r2SCAN+rVV10 gives tetradymite-type Sb2Te2Se in R-3m a net magnetic moment of 0.0 μB per atom.
r2SCAN+D4 gives Ti2Zn2N in P-3m1 a net magnetic moment of 0.0 μB per atom.
r²SCAN predicts that Zn₁₀Ni₃O₁₆ (zinc nickel oxide) in #12 has a net magnetic moment of 0.0 μB per atom.
r²SCAN gives YB₂C₂ in #127 a net magnetic moment of 0.0 μB per atom.
r²SCAN gives Be₂AlNbO₆ (beryllium aluminum niobium oxide) in #148 a net magnetic moment of 0.0 μB per atom.
HSE06 predicts that LaSc2RhTe6 in Cmc21 has a net magnetic moment of 0.0 μB per atom.
r²SCAN predicts that MgCuAs (magnesium copper arsenide) in #120 has a net magnetic moment of 0.0 μB per atom.
r²SCAN gives K₄Mg₂TiNiAs₄ in #23 a net magnetic moment of 0.0 μB per atom.
r2SCAN+rVV10 gives TlAgO₂ (thallium silver oxide) in #194 a net magnetic moment of 0.0 μB per atom.
r²SCAN predicts that Re₂IrB₆ (rhenium iridium boride) in #59 has a net magnetic moment of 0.0 μB per atom.
r²SCAN gives Li₂HfWN₄ (lithium hafnium tungsten nitride) in #31 a net magnetic moment of 0.0 μB per atom.
r²SCAN gives Ga₂Ge₂O₇ in #10 a net magnetic moment of 0.0 μB per atom.
r2SCAN+U predicts that manganese aluminum oxide in #62 has a net magnetic moment of 0.0 μB per atom.
r²SCAN predicts that Tl₅Fe₈Te₁₀ (thallium iron telluride) in #87 has a net magnetic moment of 0.0 μB per atom.
r2SCAN+rVV10 gives InGeS in #156 a net magnetic moment of 0.0 μB per atom.
r2SCAN+U gives PbCu₂O₄ (lead copper oxide) in #88 a net magnetic moment of 0.0 μB per atom.
r2SCAN+U predicts that Y2Cu(SO4)2(TeO3)2 in P-1 has a net magnetic moment of 0.0 μB per atom.
PBEsol predicts that HfBeSi (hafnium beryllium silicide) in #194 has a net magnetic moment of 0.0 μB per atom.
r2SCANh gives BaAu₂SiS₄ in #20 a net magnetic moment of 0.0 μB per atom.
HSE06 predicts that CuAuGa₂Te₄ (copper gold gallium telluride) in #7 has a net magnetic moment of 0.0 μB per atom.
r²SCAN gives La2Be2O5 in C2/c a net magnetic moment of 0.0 μB per atom.
vdW-DF3-opt2 gives Ge₂TeSe₂ in #129 a net magnetic moment of 0.0 μB per atom.
r²SCAN predicts that ordered K₀.₁₂₅Li₀.₈₇₅O in #164 has a net magnetic moment of 0.0 μB per atom.
r²SCAN gives CaTc2Ge2 in I4/mmm a net magnetic moment of 0.0 μB per atom.